Computed values

| compound | symmetry | system | method | remark | result |
|---|---|---|---|---|---|
| F-terminated α-Al<sub>2</sub>O<sub>3</sub>(0001) (15.3 F/nm²) | - | top Al atom (originally bonded to 3 O and 3 F) carrying 1 C2H5 (the surface has 1 F fewer), 1.37 nm² cell | r2SCAN+rVV10 | - | atoms-in-molecules (AIM) Bader charge of Al 2.58 e; total ligand charge by Bader partitioning -0.74 e; Δz(Al), outward positive 0.08 Å; shortest Al–surface bond length 1.78 Å; remaining surface coordination of the Al atom, ligands excluded 5 |
| HfO2 | Pca21 | Al on Hf's site, charge +1, spin 1, about C1 symmetry, nucleus: Al with 6 O at 1.92 to 2.02 Å, part of the defect, 1.96 Å from the atom with the most spin | PBEsol on HSE06 geometries | a lower, rearranged state exists; the electron may be partly the host's own; the isotropic part lacks core polarization | isotropic ²⁷Al HFCC -17.4 MHz; axial hyperfine coupling constant b of ²⁷Al with A∥ = a + 2b -0.17 MHz |
| formation of Ta(NH)F<sub>4</sub>* and HF* from Ta(NH)F<sub>5</sub>* and H* on the nitrogen-terminated (10-11) facet of ε-TaN | - | - | optB88-vdW//rev-vdW-DF2 | the same calculation in rev-vdW-DF2 missed its lab check; freeing the products takes more than this barrier; the barrier may be far too high, as the path may not begin at the reactant's lowest pose; only an estimate, as no saddle converged; a reactant or product has no intact minimum | activation barrier from reactants adsorbed at infinite separation 1.39 eV |
| gaseous OsH3⁻ | - | triplet, anion of: osmium trihydride | ωB97X-D3(BJ) | a ground state's spin is unsure | ZPVE 0.408 eV |
| elementary step Ir(CH<sub>2</sub>CHCH)* → Ir* + CH<sub>2</sub>CHCH* on the Al/Ir-terminated IrAl(110) slab | - | - | harmonic transition-state theory on RPBE//rev-vdW-DF2 | - | log₁₀ of the forward rate constant k<sub>f</sub> (s⁻¹) at 200 °C -2.0; log₁₀ of the forward rate constant k<sub>f</sub> (s⁻¹) at 300 °C 0.7; log₁₀ of the forward rate constant k<sub>f</sub> (s⁻¹) at 400 °C 2.6; log10 of the reverse rate constant in s⁻¹ at 300 °C, per site at unit coverages 9.1 |
| gaseous CFClBrI | - | name: bromochlorofluoroiodomethane | ωB97X-D3(BJ) | - | ZPVE 0.273 eV; ω<sub>min</sub> (harmonic) 139 cm^-1; highest harmonic frequency 1101 cm^-1 |
| β-Si<sub>3</sub>N<sub>4</sub> | P6<sub>3</sub>/m, No. 176 | N self-interstitial, charge 0, spin 1/2, about Cs symmetry, nucleus: Si with 5 N at 1.74 to 1.83 Å, 1.83 Å from the atom with the most spin | PBEsol on HSE06 geometries | the isotropic part lacks core polarization | ²⁹Si isotropic hyperfine coupling constant 9.48 MHz; ²⁹Si anisotropic HFCC A<sub>aniso</sub> (A∥ = A<sub>iso</sub> + 2A_aniso) 0.96 MHz |
| Ag | Fm-3m, No. 225 | freestanding 1.23-nm-thick (100)-oriented thin film, 6 atomic layers, 300 K, current along [011] | RPBE on rescaled r2SCAN geometries | not checked against measurements | ballistic-limit G/W (chemical potential shift Δμ = -0.2 eV) 13.3 G₀/nm; ballistic-limit G/W (chemical potential shift Δμ = -0.1 eV) 13.2 G₀/nm; ballistic-limit G/W (chemical potential shift Δμ = +0.1 eV) 13.2 G₀/nm; ballistic-limit G/W (chemical potential shift Δμ = +0.2 eV) 13.6 G₀/nm |
| Si-I | - | Cl in an interstitial position, net spin 0 μB at charge +1 and 1 μB at charge 0 | DFT-r2SCAN | depends on the cell's size; this method missed its lab check | (+/0) defect level above the top of the valence band 0.73 eV; (+/0) defect level below the bottom of the conduction band 0.05 eV |
| bare TiN(100) | - | MoF6 adsorbed on a full inhibitor layer of acetylacetone (enol) (bound by Hacac → C5H7O2* + ½ H2; 3.4 per nm²), less one molecule per cell,, 1.78 nm² cell | r2SCAN+rVV10 | not checked against measurements | energy of molecular adsorption, with negative values meaning bound -4.58 eV |
| wurtzite InN | P6<sub>3</sub>mc, No. 186 | substitutional O impurity at the N site, charge +1 | HSE06 (partly with r2SCAN force constants) + T-matrix | not checked against measurements; the defect's scattering is probably a little low; a weak resonance can come from the cell's size | ν<sub>res</sub> for phonon scattering 5.6 THz |
| dissociative attachment process e + AlOCl<sub>2</sub> → Cl + AlOCl⁻ in the gas phase | - | - | B2GP-PLYP-D3(BJ)//ωB97X-D3(BJ) | not checked against measurements | reaction threshold energy from thermochemistry at 0 K 1.48 eV |
| CH<sub>3</sub>CHCH* dissociation to CH<sub>2</sub>CHCH* + H* on Si-terminated IrSi(011) (cell axes ordered b < a < c) | - | - | harmonic transition-state theory on optB88-vdW//rev-vdW-DF2 | the same calculation in rev-vdW-DF2 missed its lab check on barriers | log₁₀ of the forward rate constant k<sub>f</sub> (s⁻¹) at 200 °C 4.4; log₁₀ of the forward rate constant k<sub>f</sub> (s⁻¹) at 300 °C 6.0; log₁₀ of the forward rate constant k<sub>f</sub> (s⁻¹) at 400 °C 7.1; log10 of the reverse rate constant in s⁻¹ at 300 °C, per site at unit coverages 3.7 |
| interstitial C at the asymmetric 48.9° grain boundary (1 -4 0)/(-10 -2 7) (Σ51) in bcc Mo | - | site ranked 1 of 123 from the most stable by a learned potential, 0.81 solute atoms per nm² | DFT-r2SCAN | not checked against measurements | solute segregation energy with respect to the most stable solute site in bulk Mo (negative for attraction) -2.60 eV |
| the gas-phase dissociative ionization e⁻ + GeMe3(OPh) → GeMe2(OPh)⁺ + CH3 + 2 e⁻ | - | - | PBE0-D3(BJ)//ωB97X-D3(BJ) | not checked against measurements | reaction threshold energy from thermochemistry at 0 K 9.72 eV |
| atomic H adsorbed on α-cristobalite SiO2(101) with 4.9 F per nm² | - | coverage 0.61 per nm² | RPBE-D3//r2SCAN+rVV10 | not checked against measurements | E<sub>slab</sub>+ads − E<sub>slab</sub> − E<sub>ads</sub>,free -0.05 eV; energy of adsorption from half an isolated H<sub>2</sub> molecule 2.24 eV |